First-principles data

L12 Ni3Fe (Pm-3m), Nb substituting for Fe, 1 in 8; vdW-DF-cx (remark: doubtful: it includes the strain energy of another functional's geometry); substitution energy: -0.6 eV
ordered Cd₀.₅Zn₀.₅GeAs₂ (I-4, no. 82); vdW-DF3-opt2; ΔHf: -0.1 eV/atom
Sr₂Cu₃S₅ (Immm, no. 71); MACE-MPA-0 (machine-learned potential); maximum zone-centre phonon frequency ω_max of the modelled cell: 305.8 cm-1
Sc₃HfO₆ (P2₁/m, no. 11); PBEsol; volume: 11 Å³/atom
ordered TaWS₁.₅Se₂.₅ (P3m1, no. 156), Se_W⁰ center (site 1 of 2), 48-atom host supercell, chemical potentials taken from the elemental phases; r2SCAN-L (remark: doubtful: it includes the strain energy of another functional's geometry); defect formation enthalpy ΔHf: 5.0 eV
Ga8P3As5 (Cm); r2SCAN; calculated widest band gap in the vicinity of the Fermi level: 1.415 eV; calculated occupied-unoccupied gap: 1.415 eV
ordered Sc₀.₃₇₅In₀.₃₇₅Al₀.₂₅N (P3m1, no. 156), V_Sc⁰ center, 32-atom host supercell, chemical potentials taken from the elemental phases; MACE-MPA-0+D3(BJ) (machine-learned potential); defect formation enthalpy ΔHf: 8.3 eV
ScZrSe (P4/nmm, no. 129), (110) facet, t_film = 10.7 Å; PBEsol; work function φ: 3.7 eV
MgZn₆O₇ (Cm, no. 8); M06-2X; calculated widest band gap in the vicinity of the Fermi level: 6.173 eV; calculated occupied-unoccupied gap: 6.173 eV
NiHfAs2 (P4/nmm); r2SCAN-L (remark: doubtful: it includes the strain energy of another functional's geometry); ΔHf: -0.6 eV/atom
SrMg₂Rh (R3m, no. 160), (11-20) facet, t_film = 4.6 Å; HISS (remark: doubtful); work function φ: 3.1 eV
Ca3Al4Sn2 (P31m), neutral Ca-on-Sn antisite, 54-atom cell; r2SCAN+D3(BJ)-ATM; density of states within about 0.4 eV of the Fermi energy: 0.336 states/eV per atom
Ni₇PtSn₈ (P-3m1, no. 164); PBEsol; density of states within about 0.4 eV of the Fermi energy: 0.458 states/eV per atom; maximum zone-centre phonon frequency ω_max of the modelled cell: 269.4 cm-1; mixing enthalpy with respect to P63/mmc PtSn and P63/mmc NiSn: 0.989 meV/atom
ordered Zr₂CTe₀.₅Se₀.₅ (P-6m2, no. 187); r2SCAN; cell parameter a: 3.521 Å; unit-cell edge length c: 12.94 Å
Ti₂Ta₂Zn (Fmmm, no. 69); r2SCAN+SOC; density of states within about 0.2 eV of the Fermi energy: 1.218 states/eV per atom
Ba₃Cu₂O₆ (I4/mmm, no. 139), (101) facet, t_film = 11.5 Å; PBEsol; work function φ: 4.6 eV
Mg₃WO₆ (P2₁/c, no. 14), (001) facet, t_film = 11.3 Å; HSE06; E_vac − E_VBM: 6.8 eV
La₂RuPd (Fm-3m, no. 225), Pd_La⁰ center, 32-atom supercell; HSE12s; density of states within about 0.4 eV of the Fermi energy: 0.520 states/eV per atom
Pd₂Cu₃ (C2/m, no. 12), Oᵢ⁰ center, 30-atom supercell; HSE06; density of states within about 0.4 eV of the Fermi energy: 0.205 states/eV per atom
AuCoO₂ (R-3m, no. 166), (11-20) facet, t_film = 10.0 Å; HSE06; EA: 4.2 eV
ordered W₀.₅Mo₀.₅C (Imm2, no. 44), (100) facet, t_film = 7.2 Å; r2SCAN (remark: doubtful); density of states within about 0.2 eV of the Fermi energy: 0.363 states/eV per atom
HfPt₃Se₅Te₃ (P3m1, no. 156), As_Te center (site 2 of 3), 1/9 substitution; r2SCAN+D3(BJ); density of states within about 0.4 eV of the Fermi energy: 0.229 states/eV per atom
BaPdZn2 (R3m), (11-20) surface, 6.6 Å film; r2SCAN; density of states within about 0.2 eV of the Fermi energy: 0.539 states/eV per atom
KAg₃ZrSeS₃ (R3m, no. 160); MACE-MPA-0+D3(BJ) (machine-learned potential); VRH shear modulus G: 8.94 GPa; Young's modulus (Voigt–Reuss–Hill average): 24.44 GPa; maximum zone-centre phonon frequency ω_max of the modelled cell: 370.7 cm-1; ν_VRH: 0.367; speed of sound (longitudinal, polycrystalline): 3.084 km/s; speed of sound (shear waves, polycrystal): 1.415 km/s